First-principles data

Within transition-state theory on RPBE//r2SCAN+rVV10, the reaction NH3(g) → NH2* + H* (dissociative adsorption; NH2 goes to the Ga atom and H to the N atom) at two bonded surface atoms (bare Ga and bare N) on Al-substituted bare GaN(10-10) (single Al, nearest same-type top-layer site not bonded to the reaction site) (periodic surface cell, 1.32 nm²) (remark: r2SCAN+rVV10 missed its lab check on barriers; a higher saddle may lie on the way; the adsorbed state is at another site) is found to have a log10(k/s⁻¹) from the adsorbed state at 700 °C of 7.8, a log10(k/s⁻¹) from the adsorbed state at 900 °C of 8.7 and a log10(k/s⁻¹) from the adsorbed state at 1100 °C of 9.4. Within HSE, interstitial H near the Si3N4/Al0.25Ga0.75N interfaces on both polar faces (1.4 Å into the amorphous Si3N4 from interface 1, the metal face, (0001), of Al0.25Ga0.75N against Si3N4, bonded to 1 N at charge +1, bonded to 1 Si at charge -1, Fermi level at the VBM of Al0.25Ga0.75N, against H2 molecules) (remark: one site in one model; the H stays a proton, with its electrons on the stack's own atoms; not checked against measurements) is found to have a formation energy for a defect charge of 0 of 1.12 eV. Within optB88-vdW//r2SCAN+rVV10, the reaction EtOH → OEt* + H* (by O-H scission, opening one of the surface's Si-O bonds; EtOH = ethanol) on methylated a-SiO2 slab modeling SiOCH, bearing 2.8 Si-CH3 groups and 1.4 OH groups per nm² (simulation cell cross-section 1.45 nm²) (remark: r2SCAN+rVV10 missed its lab check on barriers; one patch of a glass that a learned potential made; the slab may have a lower form) is found to have an activation energy from the adsorbed state of 0.98 eV and a saddle-point energy relative to the isolated reactants of 0.11 eV. a pair of neutral B and Mn atoms in vacuum (energies in the center-of-mass system, classical scattering by the repulsive branch of the lowest state identified) was studied in scalar-relativistic ωB97M-V (remark: not checked against measurements), where its MTCS at 100 eV equals 1.77 Å², its MTCS at 300 eV equals 0.995 Å², its MTCS at 1000 eV equals 0.429 Å² and its MTCS at 3000 eV equals 0.171 Å². Rhenium at a substitutional site (Re_Au) in fcc gold was studied in GGA-PBEsol (remark: this method missed its lab check), where its ΔE^f (hydrostatic, ΔV/V0 = -1.5%) equals -35 meV, its ΔE^f (hydrostatic, ΔV/V0 = +1.5%) equals 33 meV, its ΔEf at +2% biaxial strain in the (111) plane equals 0 meV, its change in defect formation energy at -1% strain under uniaxial stress along [100] equals -4 meV and its change in defect formation energy at +1% strain under uniaxial stress along [100] equals -2 meV. Within RPBE//r2SCAN+rVV10, the etch step (*Si)2(*SiI)SiI + HI(g) → (*Si)(*SiI)SiI2 + *SiH (HI breaking the Si-Si back bond) on Si(100)-2×1 with the dangling bond of every dimer atom saturated by one I (supercell cross-section 1.18 nm²) (remark: r2SCAN+rVV10 missed its lab check on barriers; a lower path may exist; includes the strain of a crowded layer) is found to have an activation barrier relative to the adsorbed reactants of 3.57 eV, a ΔETS vs. isolated reactants of 3.60 eV, a backward barrier of 1.25 eV and an overall activation barrier ΔE‡ (largest uphill difference between any state and a subsequent one) of 3.60 eV. Within r2SCAN+rVV10//rev-vdW-DF2, cyclo[CH(O)CHCH2CH2CHCH]* → cyclo[CH(O)CHCH2CHCHCH]* + H* on Ir(111) (remark: the same calculation in rev-vdW-DF2 missed its lab check) is found to have an intrinsic activation energy of the surface step, from the adsorbed reactant of 0.20 eV. Within HSE, a vacant oxygen site (Vac_O) in corundum (alumina) (charge +1, spin 1/2, about C2 symmetry, nucleus: O with 4 Al at 1.84 to 2.01 Å, 1.95 Å from the atom with the most spin, mean of 2 alike) is found to have a p-projected spin magnetization within the atom's PAW sphere of 0.019 electrons. Within HSE, a Si atom (bonded to 4 O at 1.61 to 1.62 Å; 5.6 Å into the amorphous SiO2 from the interface) in a stack of nitrided SiO2 on the (11-20) face of 4H-SiC (remark: one small model of the interface) is found to have a q_IAO(Si) in the ground state of 1.84 e. Within detailed balance with unit sticking on RPBE//rev-vdW-DF2, MoF6 adsorbed on Mo(111) (remark: the same calculation in rev-vdW-DF2 missed its lab check on binding energies) is found to have a log10 of the desorption rate constant in s⁻¹ at 200 °C of -13.2, a log10 of the desorption rate constant in s⁻¹ at 300 °C of -8.5 and a log10 of the desorption rate constant in s⁻¹ at 400 °C of -5.2. SiH4 adsorbed on Si-terminated C54-TiSi2(111) precovered with 4.4 CH3CH(CH3)O per nm² (1.36 nm² cell) was studied in rev-vdW-DF2 (remark: this method missed its lab check on clean surfaces; the surface itself rearranges; the layer rearranges into a lower form than its reference; an adsorbed state may be short-lived; it may split as it lands; the search may have missed a lower arrangement of the layer), where its adsorption energy E_ads (negative = bound) equals -0.15 eV. Within HSE, a carbon-on-selenium substitution (C_Se) in gamma-indium monoselenide (site 3a, first coordination shell 3 × In, average site–In distance 2.65 Å) is found to have a C–In nearest-neighbour bond length for charge 0 of 2.16 Å, a carbon displacement from the lattice site in the 0 charge state of 0.66 Å, a C–In nearest-neighbour bond length for charge -1 of 2.16 Å and a carbon displacement from the lattice site in the -1 charge state of 0.59 Å. Within r²SCAN, interstitial Mo in diamond-cubic Ge (Fd-3m) (remark: this charge state isn't settled) is found to have a QTAIM charge of the Mo atom with the defect in the 0 charge state of 0.36 e. the elementary step cyclo[CH2CH2CH2CHCHCH]* → 1,3-CHD* + H* over Ru(10-11) (chd: 1,3-cyclohexadiene) was studied in RPBE//rev-vdW-DF2, where its intrinsic activation energy of the surface step, from the adsorbed reactant equals 0.07 eV. An H atom (of a hydroxyl; nearest O at 0.979 and 1.80 Å; its O has Zn at 2.14 Å (which has 5 O), In at 2.15 Å (6 O), In at 2.57 Å (6 O)) at interstitial H (charge +1; as a hydroxyl; nearest metals Zn at 2.4 Å, In at 2.5 Å, In at 2.7 Å, Ga at 3.0 Å and In at 3.0 Å) in amorphous In-Ga-Zn oxide (In:Ga:Zn = 3:1:2) was studied in HSE06 on r2SCAN geometries (remark: such values missed their lab check, which had only other elements; a learned potential made the glass), where its nuclear quadrupole coupling constant C_Q of ²H equals 0.253 MHz and its η (EFG) equals 0.04. An O atom (bonded to 2 In and 1 Ga at 1.83 to 2.19 Å) in amorphous 3:2:1 indium-gallium-zinc oxide (no defects, quench #1) was studied in LAK on r2SCAN geometries (remark: such values missed their lab check; a learned potential made the glass), where its ¹⁷O QCC (C_Q) equals 3.26 MHz.